Relaxed structures from a DFT study of Sc on Ga's site at the threading edge (a-type) dislocation in GaN (P63mc)

They can include metastable forms and reference structures, such as a clean host or a free molecule. Learned potentials proposed many of the starting structures, and made any amorphous part.

The defect in the dipole's cell (Ga339N340Sc), relaxed in r2SCAN:
680
Lattice="27.1075 0 -0.0001 1.6682 27.6389 -0.0003 0 0 10.3674" pbc="T T T"
Ga 19.482 0.198 0.001
Ga 22.843 0.238 0
Ga 16.12 0.285 0
Ga 26.242 0.386 0
Ga 12.72 0.479 0
Ga 2.544 0.556 0
Ga 5.945 0.694 0
Ga 9.317 0.666 0
Ga 22.65 16.64 0.027
Ga 13.75 17.234 -0.001
Ga 10.702 17.379 -0.001
Ga 23.865 19.746 0.039
Ga 15.441 19.961 0.001
Ga 12.342 20.102 0
Ga 9.195 20.175 -0.001
Ga 21.137 22.337 0.036
Ga 24.723 22.543 0.001
Ga 17.574 22.562 0.004
Ga 19.439 25.136 0.005
Ga 22.849 25.118 0.007
Ga 16.014 25.341 0.002
Ga 26.284 25.291 0.003
Ga 2.579 25.462 0
Ga 12.626 25.53 0
Ga 5.948 25.59 -0.001
Ga 9.284 25.617 -0.001
Ga 21.142 19.194 0.209
N 18.022 8.421 1.946
N 21.157 8.376 1.945
N 24.297 8.427 1.945
N 14.927 8.56 1.945
N 27.403 8.573 1.943
N 3.316 8.802 1.934
N 11.91 8.776 1.938
N 6.132 9.199 1.885
N 9.092 9.174 1.889
N 19.621 11.165 1.937
N 22.691 11.166 1.936
N 16.582 11.303 1.939
N 25.738 11.301 1.937
N 1.623 11.54 1.936
N 13.593 11.528 1.938
N 4.558 11.834 1.92
N 10.664 11.817 1.923
N 7.615 11.944 1.917
N 21.153 13.906 1.923
N 18.14 14.027 1.931
N 24.175 14.013 1.925
N 15.172 14.285 1.938
N 27.144 14.285 1.936
N 3.017 14.528 1.933
N 12.198 14.522 1.935
N 6.068 14.663 1.931
N 9.155 14.661 1.932
N 19.67 16.71 1.908
N 22.637 16.683 1.941
N 16.748 17.035 1.939
N 25.561 17.023 1.927
N 1.451 17.248 1.937
N 13.757 17.254 1.94
N 4.51 17.388 1.938
N 7.611 17.435 1.939
N 10.707 17.391 1.94
N 18.416 19.77 1.926
N 15.421 19.975 1.941
N 26.891 19.955 1.933
N 2.882 20.091 1.942
N 12.334 20.107 1.945
N 6.031 20.168 1.945
N 9.193 20.175 1.946
N 19.482 0.172 1.967
N 22.839 0.208 1.966
N 16.125 0.257 1.968
N 26.239 0.349 1.963
N 12.724 0.447 1.967
N 2.541 0.521 1.964
N 9.319 0.643 1.971
N 5.945 0.671 1.97
N 17.839 2.917 1.962
N 21.154 2.89 1.96
N 24.487 2.949 1.96
N 14.498 3.032 1.964
N 0.755 3.087 1.961
N 11.098 3.232 1.968
N 4.173 3.275 1.967
N 7.637 3.446 1.981
N 19.527 5.622 1.955
N 22.788 5.63 1.955
N 16.262 5.694 1.958
N 26.071 5.716 1.956
N 12.961 5.847 1.962
N 2.29 5.879 1.96
N 9.559 6.12 1.974
N 5.706 6.154 1.971
N 21.152 19.5 2.003
N 23.898 19.769 1.964
N 21.139 22.324 1.994
N 17.571 22.535 1.968
N 24.725 22.513 1.965
N 14.191 22.745 1.959
N 28.118 22.702 1.956
N 4.33 22.835 1.955
N 7.615 22.893 1.955
N 10.892 22.863 1.957
N 19.442 25.112 1.976
N 22.847 25.091 1.976
N 16.017 25.311 1.967
N 26.282 25.255 1.966
N 2.577 25.429 1.961
N 12.628 25.506 1.964
N 5.946 25.565 1.962
N 9.284 25.596 1.963
Ga 19.491 2.023 2.591
Ga 16.148 2.107 2.592
Ga 22.83 2.054 2.591
Ga 26.202 2.186 2.592
Ga 12.761 2.294 2.594
Ga 2.499 2.361 2.594
Ga 5.93 2.532 2.597
Ga 9.337 2.504 2.598
Ga 21.158 4.731 2.59
Ga 17.878 4.759 2.59
Ga 24.448 4.789 2.589
Ga 0.665 4.921 2.59
Ga 14.577 4.873 2.591
Ga 4.06 5.113 2.594
Ga 11.204 5.074 2.596
Ga 7.647 5.313 2.634
Ga 16.427 7.532 2.592
Ga 19.575 7.461 2.591
Ga 22.742 7.468 2.59
Ga 25.9 7.552 2.59
Ga 1.902 7.701 2.591
Ga 13.328 7.674 2.593
Ga 4.909 7.915 2.591
Ga 10.316 7.888 2.593
Ga 21.157 10.207 2.59
Ga 18.063 10.255 2.591
Ga 24.253 10.261 2.59
Ga 15.016 10.401 2.591
Ga 27.309 10.411 2.589
Ga 3.194 10.642 2.585
Ga 12.026 10.621 2.587
Ga 6.111 10.987 2.585
Ga 9.11 10.97 2.586
Ga 19.616 12.986 2.587
Ga 22.691 12.987 2.586
Ga 16.584 13.135 2.589
Ga 25.734 13.132 2.585
Ga 1.603 13.383 2.585
Ga 13.61 13.374 2.587
Ga 4.576 13.645 2.587
Ga 10.641 13.632 2.588
Ga 7.611 13.744 2.587
Ga 21.141 15.706 2.581
Ga 18.123 15.845 2.584
Ga 24.196 15.827 2.582
Ga 15.182 16.13 2.588
Ga 27.13 16.128 2.584
Ga 3.018 16.356 2.588
Ga 12.194 16.352 2.589
Ga 6.072 16.482 2.588
Ga 9.149 16.48 2.589
Ga 19.691 18.507 2.586
Ga 22.613 18.494 2.58
Ga 16.848 18.882 2.588
Ga 25.469 18.863 2.587
Ga 1.373 19.083 2.586
Ga 13.837 19.09 2.59
Ga 4.475 19.217 2.587
Ga 10.746 19.221 2.589
Ga 7.613 19.264 2.588
Ga 19.226 21.482 2.578
Ga 23.061 21.478 2.581
Ga 15.807 21.78 2.58
Ga 26.492 21.755 2.578
Ga 2.709 21.915 2.584
Ga 12.505 21.933 2.586
Ga 5.987 21.998 2.586
Ga 9.244 22.005 2.587
Ga 21.141 24.189 2.59
Ga 24.608 24.342 2.588
Ga 17.681 24.37 2.588
Ga 28.026 24.529 2.588
Ga 14.277 24.579 2.589
Ga 4.29 24.669 2.588
Ga 7.62 24.73 2.589
Ga 10.934 24.701 2.589
Ga 19.458 26.974 2.591
Ga 22.833 26.952 2.591
Ga 26.238 27.093 2.591
Ga 16.055 27.156 2.592
Ga 2.54 27.264 2.591
Ga 5.936 27.409 2.591
Ga 9.293 27.445 2.592
Ga 12.654 27.352 2.592
Ga 7.605 8.458 2.716
N 21.158 4.747 4.547
N 17.88 4.774 4.549
N 24.446 4.808 4.547
N 0.659 4.944 4.548
N 16.433 7.528 4.537
N 19.577 7.462 4.538
N 22.74 7.47 4.537
N 25.892 7.551 4.535
N 1.882 7.69 4.529
N 13.346 7.661 4.533
N 4.872 7.888 4.519
N 10.35 7.86 4.523
N 7.602 8.161 4.509
N 18.056 10.241 4.532
N 21.156 10.199 4.531
N 24.258 10.249 4.53
N 15.008 10.381 4.532
N 27.318 10.393 4.529
N 3.203 10.622 4.525
N 12.016 10.599 4.528
N 6.125 10.945 4.502
N 9.094 10.924 4.505
N 19.606 12.968 4.523
N 22.698 12.971 4.523
N 16.566 13.111 4.527
N 25.753 13.108 4.523
N 13.592 13.35 4.53
N 1.62 13.361 4.528
N 4.591 13.622 4.52
N 10.625 13.607 4.522
N 7.611 13.723 4.517
N 21.135 15.677 4.502
N 18.101 15.815 4.517
N 24.22 15.795 4.506
N 15.171 16.107 4.531
N 27.142 16.106 4.529
N 3.029 16.338 4.529
N 12.184 16.332 4.531
N 6.076 16.468 4.528
N 9.144 16.466 4.529
N 19.663 18.446 4.494
N 22.653 18.434 4.497
N 25.465 18.84 4.523
N 16.858 18.86 4.531
N 1.372 19.07 4.533
N 13.842 19.075 4.537
N 4.476 19.211 4.536
N 10.747 19.213 4.538
N 7.614 19.26 4.537
N 2.706 21.927 4.547
N 12.51 21.941 4.549
N 5.986 22.009 4.546
N 9.246 22.015 4.547
N 19.491 2.045 4.555
N 16.146 2.131 4.556
N 22.831 2.08 4.554
N 26.203 2.219 4.553
N 12.758 2.323 4.559
N 2.5 2.394 4.557
N 9.333 2.528 4.568
N 5.931 2.555 4.567
N 14.581 4.891 4.551
N 4.054 5.139 4.558
N 11.207 5.098 4.56
N 7.643 5.324 4.593
N 19.216 21.511 4.566
N 23.063 21.511 4.561
N 15.812 21.789 4.554
N 26.486 21.768 4.552
N 21.14 24.199 4.572
N 17.679 24.403 4.56
N 24.608 24.379 4.557
N 14.276 24.604 4.555
N 28.026 24.561 4.552
N 4.292 24.694 4.552
N 10.934 24.721 4.553
N 7.621 24.75 4.552
N 19.457 26.997 4.562
N 22.833 26.976 4.561
N 26.24 27.129 4.555
N 16.051 27.188 4.559
N 2.542 27.299 4.555
N 5.939 27.437 4.557
N 12.65 27.38 4.559
N 9.293 27.468 4.559
Ga 19.482 0.197 5.184
Ga 22.842 0.237 5.184
Ga 16.12 0.284 5.184
Ga 26.242 0.385 5.183
Ga 12.72 0.478 5.184
Ga 2.544 0.556 5.183
Ga 5.945 0.694 5.183
Ga 9.317 0.666 5.184
Ga 17.839 2.937 5.181
Ga 21.155 2.911 5.181
Ga 24.488 2.975 5.18
Ga 0.755 3.118 5.18
Ga 14.497 3.057 5.181
Ga 4.173 3.309 5.18
Ga 11.095 3.264 5.181
Ga 7.636 3.457 5.182
Ga 19.529 5.631 5.179
Ga 22.787 5.641 5.178
Ga 16.267 5.702 5.178
Ga 26.067 5.728 5.176
Ga 2.284 5.891 5.171
Ga 12.967 5.856 5.173
Ga 9.557 6.143 5.17
Ga 5.708 6.184 5.168
Ga 18.022 8.413 5.181
Ga 21.157 8.371 5.18
Ga 24.296 8.421 5.18
Ga 14.93 8.545 5.182
Ga 27.4 8.559 5.179
Ga 3.308 8.78 5.178
Ga 11.917 8.753 5.18
Ga 6.161 9.143 5.157
Ga 9.059 9.116 5.159
Ga 19.616 11.15 5.181
Ga 22.695 11.152 5.18
Ga 16.571 11.282 5.182
Ga 25.75 11.282 5.179
Ga 1.633 11.517 5.176
Ga 13.582 11.504 5.179
Ga 4.577 11.806 5.173
Ga 10.642 11.788 5.174
Ga 7.614 11.92 5.172
Ga 21.15 13.881 5.181
Ga 18.123 14 5.181
Ga 24.192 13.987 5.18
Ga 15.155 14.26 5.179
Ga 27.16 14.261 5.175
Ga 3.033 14.507 5.178
Ga 12.18 14.499 5.18
Ga 6.075 14.648 5.178
Ga 9.147 14.645 5.179
Ga 22.65 16.619 5.156
Ga 19.655 16.657 5.19
Ga 16.739 17.013 5.178
Ga 25.567 17.002 5.177
Ga 1.458 17.231 5.179
Ga 13.749 17.234 5.183
Ga 4.515 17.377 5.181
Ga 7.611 17.428 5.181
Ga 10.702 17.379 5.183
Ga 18.451 19.745 5.195
Ga 23.877 19.755 5.153
Ga 26.876 19.946 5.181
Ga 15.44 19.962 5.185
Ga 2.876 20.09 5.181
Ga 12.342 20.103 5.184
Ga 6.03 20.17 5.182
Ga 9.195 20.175 5.183
Ga 21.136 22.331 5.229
Ga 24.721 22.544 5.19
Ga 17.573 22.561 5.185
Ga 28.113 22.726 5.18
Ga 14.196 22.762 5.182
Ga 4.329 22.855 5.181
Ga 7.616 22.909 5.182
Ga 10.895 22.878 5.182
Ga 19.439 25.135 5.188
Ga 22.848 25.116 5.188
Ga 16.014 25.341 5.185
Ga 26.283 25.291 5.185
Ga 2.578 25.462 5.183
Ga 12.626 25.53 5.183
Ga 5.948 25.59 5.182
Ga 9.284 25.618 5.183
Ga 21.16 19.203 5.262
N 22.624 16.577 7.047
N 21.146 19.543 7.044
N 22.84 0.21 7.15
N 26.242 0.353 7.146
N 2.542 0.522 7.148
N 17.839 2.917 7.145
N 21.154 2.89 7.144
N 24.487 2.95 7.144
N 14.498 3.032 7.147
N 0.756 3.088 7.145
N 19.526 5.621 7.139
N 22.788 5.629 7.138
N 16.261 5.693 7.141
N 26.071 5.715 7.14
N 12.961 5.847 7.146
N 2.291 5.879 7.144
N 18.02 8.417 7.129
N 21.156 8.373 7.129
N 24.297 8.424 7.128
N 14.926 8.56 7.129
N 27.405 8.571 7.126
N 3.317 8.802 7.118
N 11.909 8.776 7.122
N 6.132 9.2 7.069
N 9.092 9.175 7.073
N 19.617 11.156 7.12
N 22.691 11.158 7.119
N 16.581 11.302 7.123
N 25.741 11.294 7.12
N 1.623 11.541 7.12
N 13.593 11.528 7.122
N 4.558 11.834 7.104
N 10.663 11.817 7.106
N 7.615 11.945 7.1
N 21.141 13.878 7.109
N 18.139 14.028 7.115
N 24.184 13.99 7.112
N 15.171 14.284 7.122
N 27.142 14.287 7.119
N 3.017 14.529 7.116
N 12.197 14.522 7.118
N 6.068 14.663 7.115
N 9.155 14.661 7.115
N 19.675 16.712 7.11
N 16.748 17.034 7.12
N 25.542 17.032 7.122
N 1.446 17.248 7.121
N 13.757 17.254 7.124
N 4.509 17.388 7.123
N 7.61 17.435 7.123
N 10.707 17.391 7.124
N 18.418 19.768 7.126
N 23.962 19.855 7.056
N 15.423 19.974 7.125
N 26.91 19.964 7.12
N 2.887 20.093 7.126
N 12.335 20.107 7.129
N 6.033 20.169 7.129
N 9.194 20.175 7.13
N 17.572 22.536 7.15
N 14.192 22.744 7.143
N 28.123 22.708 7.139
N 4.331 22.836 7.138
N 7.616 22.893 7.139
N 10.893 22.863 7.14
N 26.288 25.266 7.148
N 2.579 25.432 7.144
N 12.628 25.506 7.148
N 5.947 25.565 7.145
N 9.284 25.596 7.147
N 19.481 0.175 7.151
N 16.124 0.257 7.151
N 12.724 0.447 7.151
N 9.319 0.643 7.154
N 5.945 0.671 7.154
N 11.097 3.232 7.152
N 4.173 3.275 7.15
N 7.638 3.446 7.165
N 9.559 6.12 7.157
N 5.706 6.154 7.155
N 21.146 22.334 7.187
N 24.739 22.549 7.152
N 19.442 25.114 7.159
N 22.848 25.099 7.159
N 16.017 25.311 7.151
Ga 19.726 18.529 7.747
Ga 19.49 2.024 7.775
Ga 16.147 2.107 7.775
Ga 22.83 2.056 7.775
Ga 26.204 2.188 7.776
Ga 12.761 2.293 7.778
Ga 2.5 2.362 7.778
Ga 5.93 2.532 7.781
Ga 9.337 2.504 7.781
Ga 21.158 4.731 7.774
Ga 17.877 4.759 7.774
Ga 24.448 4.789 7.773
Ga 0.666 4.922 7.774
Ga 14.576 4.873 7.774
Ga 4.06 5.113 7.778
Ga 11.204 5.074 7.779
Ga 7.648 5.313 7.817
Ga 16.425 7.531 7.776
Ga 19.574 7.46 7.775
Ga 22.742 7.467 7.774
Ga 25.9 7.551 7.774
Ga 1.903 7.7 7.775
Ga 13.328 7.674 7.777
Ga 4.91 7.915 7.774
Ga 10.316 7.888 7.777
Ga 18.06 10.25 7.775
Ga 21.155 10.203 7.773
Ga 24.254 10.257 7.773
Ga 15.015 10.401 7.775
Ga 27.312 10.408 7.773
Ga 3.194 10.643 7.769
Ga 12.026 10.621 7.771
Ga 6.111 10.988 7.768
Ga 9.11 10.97 7.77
Ga 19.607 12.973 7.773
Ga 22.69 12.977 7.768
Ga 16.583 13.136 7.772
Ga 25.741 13.122 7.771
Ga 1.603 13.385 7.768
Ga 13.609 13.373 7.77
Ga 4.576 13.645 7.771
Ga 10.641 13.632 7.772
Ga 7.611 13.744 7.771
Ga 21.14 15.676 7.762
Ga 18.121 15.848 7.769
Ga 24.182 15.803 7.759
Ga 15.182 16.13 7.771
Ga 27.123 16.132 7.767
Ga 3.016 16.355 7.771
Ga 12.194 16.352 7.773
Ga 6.071 16.482 7.772
Ga 9.148 16.48 7.773
Sc 22.641 18.501 7.765
Ga 16.848 18.877 7.774
Ga 25.481 18.891 7.759
Ga 1.382 19.083 7.772
Ga 13.839 19.091 7.773
Ga 4.478 19.217 7.771
Ga 10.746 19.221 7.773
Ga 7.614 19.264 7.772
Ga 19.228 21.491 7.758
Ga 23.094 21.509 7.753
Ga 15.808 21.779 7.764
Ga 26.496 21.767 7.76
Ga 2.711 21.916 7.767
Ga 12.506 21.933 7.769
Ga 5.988 21.999 7.77
Ga 9.244 22.005 7.771
Ga 21.143 24.197 7.774
Ga 17.682 24.371 7.772
Ga 24.614 24.366 7.775
Ga 28.028 24.534 7.772
Ga 14.277 24.578 7.772
Ga 4.291 24.67 7.772
Ga 7.62 24.73 7.773
Ga 10.935 24.701 7.773
Ga 19.458 26.975 7.775
Ga 22.832 26.957 7.775
Ga 26.241 27.1 7.775
Ga 16.055 27.156 7.775
Ga 2.541 27.266 7.775
Ga 5.937 27.409 7.775
Ga 9.294 27.445 7.776
Ga 12.654 27.352 7.776
Ga 7.605 8.458 7.9
N 19.491 2.045 9.739
N 16.146 2.131 9.74
N 22.831 2.081 9.738
N 26.204 2.219 9.737
N 12.758 2.324 9.743
N 2.501 2.395 9.741
N 21.158 4.747 9.731
N 17.88 4.774 9.732
N 24.446 4.808 9.731
N 0.659 4.944 9.732
N 14.582 4.891 9.735
N 4.054 5.139 9.742
N 11.207 5.098 9.744
N 16.434 7.528 9.721
N 19.577 7.462 9.722
N 22.74 7.471 9.721
N 25.892 7.551 9.718
N 1.882 7.69 9.713
N 13.346 7.661 9.717
N 4.872 7.888 9.703
N 10.35 7.86 9.707
N 7.602 8.161 9.693
N 18.057 10.242 9.716
N 21.156 10.2 9.715
N 24.258 10.25 9.714
N 15.008 10.381 9.716
N 27.317 10.394 9.713
N 3.202 10.623 9.709
N 12.016 10.599 9.712
N 6.125 10.945 9.686
N 9.094 10.925 9.689
N 19.606 12.97 9.709
N 22.697 12.971 9.705
N 16.567 13.113 9.711
N 25.752 13.111 9.709
N 13.593 13.35 9.714
N 1.619 13.362 9.711
N 4.591 13.622 9.704
N 10.625 13.607 9.706
N 7.611 13.723 9.7
N 21.151 15.686 9.696
N 18.102 15.819 9.7
N 24.201 15.807 9.696
N 15.172 16.106 9.714
N 27.139 16.107 9.709
N 3.028 16.338 9.712
N 12.184 16.332 9.715
N 6.075 16.469 9.712
N 9.144 16.466 9.712
N 19.695 18.472 9.669
N 16.858 18.855 9.714
N 25.445 18.852 9.704
N 1.368 19.069 9.718
N 13.843 19.075 9.721
N 4.475 19.211 9.72
N 10.747 19.213 9.721
N 7.613 19.26 9.721
N 19.218 21.517 9.747
N 23.081 21.501 9.746
N 15.814 21.788 9.738
N 26.489 21.77 9.733
N 2.706 21.927 9.731
N 12.51 21.941 9.733
N 5.986 22.009 9.73
N 9.246 22.015 9.731
N 17.679 24.404 9.743
N 24.609 24.383 9.745
N 14.276 24.604 9.739
N 28.026 24.561 9.737
N 4.292 24.694 9.736
N 10.934 24.721 9.737
N 7.621 24.75 9.736
N 19.457 26.997 9.746
N 22.833 26.977 9.745
N 26.241 27.13 9.74
N 16.051 27.188 9.742
N 2.543 27.299 9.739
N 5.939 27.437 9.741
N 12.65 27.38 9.743
N 9.293 27.468 9.742
N 9.333 2.528 9.752
N 5.931 2.555 9.751
N 7.643 5.324 9.776
N 22.627 18.452 9.808
N 21.142 24.204 9.756
Ga 6.161 9.143 10.34
Ga 9.059 9.116 10.343
Ga 17.839 2.938 10.365
Ga 21.156 2.911 10.365
Ga 24.488 2.976 10.364
Ga 0.755 3.118 10.364
Ga 14.497 3.057 10.365
Ga 4.173 3.309 10.364
Ga 11.095 3.264 10.365
Ga 7.636 3.457 10.366
Ga 19.529 5.632 10.363
Ga 22.787 5.641 10.362
Ga 16.267 5.702 10.362
Ga 26.067 5.729 10.36
Ga 2.284 5.892 10.355
Ga 12.967 5.856 10.357
Ga 9.557 6.143 10.353
Ga 5.708 6.184 10.352
Ga 18.022 8.413 10.365
Ga 21.157 8.372 10.364
Ga 24.296 8.422 10.363
Ga 14.93 8.545 10.365
Ga 27.4 8.56 10.363
Ga 3.307 8.781 10.361
Ga 11.917 8.753 10.364
Ga 19.616 11.151 10.366
Ga 22.695 11.153 10.364
Ga 16.571 11.283 10.365
Ga 25.749 11.284 10.364
Ga 1.633 11.518 10.36
Ga 13.582 11.504 10.362
Ga 4.577 11.806 10.357
Ga 10.642 11.788 10.358
Ga 7.614 11.92 10.356
Ga 21.152 13.885 10.362
Ga 18.124 14.003 10.365
Ga 24.189 13.992 10.36
Ga 15.155 14.26 10.363
Ga 27.16 14.263 10.36
Ga 3.033 14.507 10.362
Ga 12.18 14.499 10.364
Ga 6.075 14.648 10.362
Ga 9.147 14.645 10.362
Ga 19.658 16.669 10.355
Ga 16.739 17.012 10.366
Ga 25.565 17.005 10.353
Ga 1.457 17.23 10.364
Ga 4.515 17.377 10.365
Ga 7.61 17.428 10.365
Ga 18.45 19.748 10.361
Ga 26.871 19.947 10.362
Ga 2.873 20.09 10.366
Ga 6.03 20.17 10.366
Ga 28.114 22.726 10.365
Ga 14.197 22.762 10.366
Ga 4.329 22.854 10.365
Ga 7.616 22.908 10.365
Ga 10.895 22.878 10.366
